First-principles data

Compound  Case  Theory  Remark  Activation energy for the domain wall to step through the defect (easier direction) [eV]  E_b (wall step through the defect, harder direction) [eV]  Overall energy barrier for the domain wall to pass the defect, easier direction [eV]  Maximum cumulative energy rise as the domain wall passes the defect, harder direction [eV]
B substituting for Zn at the 180° domain wall on (21-30) in wurtzite ZnO  IDB* structure, kink-kink separation 2.5 cells, kink-mediated wall motion using the existing kinks, defect charge state q = +1, areal density 1/(89 Å²) on the wall  HSE06 on r2SCAN+rVV10 geometries  not checked against measurements; uncorrected for its images' field, which can attract the wall  0.397  0.410  0.703  0.704